crystal, space group, system, method, remark, result
cubic zinc polonide, F4̄3m, -, r2SCAN meta-GGA, doubtful: the gap is so narrow that the bands may be crossed or inverted, calculated band gap 0.14 eV
MgZnCo4S8, F-43m, "neutral S vacancy (next to 3 Co and 1 Mg), 28-atom cell, from the pure elements", r2SCAN+rVV10, -, defect formation energy 2.81 eV
tetragonal Ir₅Ta₄Zn, P4/mmm, -, HSE06 hybrid DFT, -, density of states within about 0.2 eV of the Fermi level 0.615 states/eV per atom
Co5NiS8, I-4m2, "neutral Ni-on-S antisite (next to 3 Co and 1 Ni), 28-atom cell, from the pure elements", HSE06 hybrid DFT, doubtful: it includes the strain energy of another functional's geometry, defect formation energy 3.21 eV
double perovskite La₂O₆RhZn, -, "(010) facet, 5.7 Å film", r2SCAN meta-GGA, -, mean distance to the nearest neighbour 2.028 Å; distance between the film's outermost nuclei 4.837 Å; shortest distance between two atoms 1.917 Å
monoclinic Al₆As₅P, C2, -, MACE-MPA-0 (machine-learned potential), -, elastic Debye temperature 385.1 K
HfZr3S8, -, "As substituting for S (next to 3 Zr) in a sheet, 1 in 24", r2SCAN meta-GGA, -, work function 6.54 eV
orthorhombic CdHg₂SeTe₂, Imm2, -, r2SCANh, -, calculated widest gap near the Fermi level 0.229 eV; calculated gap between filled and empty levels 0.229 eV
trigonal Mg₃S₄Se₂Zn₃, P3m1, "point defect P_S (site 3 of 4), 25% P", r2SCAN+rVV10, -, calculated widest gap near the Fermi level 1.768 eV; calculated gap between filled and empty levels 0.000 eV
rhombohedral AlGa₃N₄, R3m, "neutral point defect V_Ga (site 2 of 3), 32-atom cell, from the pure elements", revTPSS, doubtful: it includes the strain energy of another functional's geometry, defect formation energy 6.94 eV
hexagonal C₂HfTi₃, P6₃/mmc, -, HISS, -, density of states within about 0.4 eV of the Fermi level 0.396 states/eV per atom
rhombohedral BiCSc₃, R3̄m, -, DFT (PBEsol), -, volume 18.4 Å³/atom
monoclinic CuScSrTe₃, P2₁/m, "(010) facet, 4.2 Å film", HSEsol, -, calculated smallest direct gap 2.801 eV
Ni2SiO4, Fd-3m, "Cl substituting for O, 1 in 16", HISS, -, net spin moment of the cell 15 μB
hexagonal C₂InPTi₄, P6̄m2, "point defect Mg_Ti (site 2 of 2), 1 in 16", vdW-DF3-opt1, doubtful: it includes the strain energy of another functional's geometry, substitution energy 2.25 eV
monoclinic Ge₂Ni₄Si₂Ti₃, C2/m, "point defect Zn_Ni, 1 in 12", r2SCAN+rVV10, doubtful: it includes the strain energy of another functional's geometry, substitution energy 1.51 eV
monoclinic Cr₈TaZr₃, Cm, -, vdW-DF-cx, -, density of states within about 0.4 eV of the Fermi level 0.747 states/eV per atom
trigonal S₅Sn₄Te₃, P3m1, "neutral point defect V_S (site 3 of 5), 36-atom cell, from the pure elements", rVV10, -, defect formation energy 1.80 eV
orthorhombic ClO₃SeTm, Pnma, -, DFT (PBEsol), -, largest spin moment on one atom 1.823 μB
tetragonal AlCu₂FeS₄, I4̄, -, r2SCAN meta-GGA, -, energy of formation -0.74 eV/atom
monoclinic BS₄SrY, P2₁/m, "neutral point defect S_B, 28-atom cell, from the pure elements", r2SCAN+D3(BJ)-ATM, -, defect formation energy 3.90 eV
BaAg2GeSe4, I222, -, DFT (PBEsol), -, calculated gap between filled and empty levels 0.126 eV
Fe2CoNi3, Cmmm, -, DFT-LDA, -, density of states within about 0.2 eV of the Fermi level 0.835 states/eV per atom; spin polarisation near the Fermi level -57.90 %; largest spin moment on one atom 2.627 μB
trigonal Se₅TaTe₃W₃, P3m1, "point defect As_Se (site 1 of 5), 1 in 15", rVV10, -, density of states within about 0.4 eV of the Fermi level 0.391 states/eV per atom
hexagonal Fe₃RhZr₂, P6₃/mmc, "neutral point defect Zr_Fe, 36-atom cell", DFT (PBEsol), doubtful, density of states within about 0.4 eV of the Fermi level 1.001 states/eV per atom; spin polarisation near the Fermi level -2.92 %; net spin moment of the cell 1.332 μB; largest spin moment on one atom 1.566 μB
tetragonal Nb₆PdV, I4/mmm, "point defect Pt_Pd, 1 in 4", MACE-MPA-0 (machine-learned potential), -, substitution energy -0.95 eV
PtSSi, -, "(100) thin film, about 9 Å thick, with Te for the outermost S", DFT (PBEsol), doubtful: the gap is so narrow that the bands may be crossed or inverted, calculated smallest direct gap 0.135 eV
tetragonal FeGaNi₆, P4/mmm, "neutral point defect V_Ga, 32-atom cell", r2SCAN meta-GGA, -, density of states within about 0.4 eV of the Fermi level 0.616 states/eV per atom; spin polarisation near the Fermi level -48.34 %; net spin moment of the cell 26.21 μB; largest spin moment on one atom 3.220 μB
hexagonal Ba₂CuLiP₂, P6̄m2, "(112̄0) facet, 4.3 Å film", r2SCAN meta-GGA, -, ionization energy 2.16 eV
tetragonal AuPdPt₄, P4/mmm, -, r2SCAN meta-GGA, -, density of states within about 0.2 eV of the Fermi level 1.370 states/eV per atom
A15 Mo3Al, Pm-3n, "Nb substituting for Al, 12.5% Nb", AM05, -, density of states within about 0.4 eV of the Fermi level 0.488 states/eV per atom
hexagonal AlInLa, P6̄m2, -, PET-OMat-S (machine-learned potential), -, elastic constant C44 52.22 GPa; Poisson's ratio (Hill average) 0.211; longitudinal speed of sound in a polycrystal 4.197 km/s; transverse speed of sound in a polycrystal 2.541 km/s; elastic Debye temperature 281.3 K